DFT results

reaction TiCpCl3* → TiCpCl2* + Cl* on Si-terminated C54-TiSi2(111) precovered with 18.4 Si per nm², supercell area of 1.36 nm²
functional: RPBE//rev-vdW-DF2
remark: the surface itself rearranges; the layer rearranges into a lower form than its reference; the layer is metastable; only an estimate, as no saddle converged; a reactant or product has no intact minimum
TS energy vs. gas-phase reactant: -0.01 eV
ΔE_a,app (covered − clean), with gas-phase reference states: -1.45 eV

*MoF6 → *MoF5 + *F over Mo(110)
functional: r²SCAN+rVV10//rev-vdW-DF2
remark: the same calculation in rev-vdW-DF2 missed its lab check; the saddle is mainly another motion than the bond's breaking
TS energy vs. gas-phase reactant: -2.82 eV

reaction Ru(C6H6)(chd)* → Ru(cyclo[CCHCHCHCHCH])(chd)* + H* on Ru(0001) precovered with 3.8 CO per nm², 1.59 nm² cell, chd: 1,3-cyclohexadiene
functional: r²SCAN+rVV10//rev-vdW-DF2
remark: the same calculation in rev-vdW-DF2 missed its lab check on clean surfaces' barriers; any barrier to entering the layer is left out
TS energy vs. gas-phase reactant: -1.40 eV

the reaction SiBrI3* → SiBrI2* + I* on Si-terminated TaSi2(10-12)
functional: RPBE//rev-vdW-DF2
TS energy vs. gas-phase reactant: 0.56 eV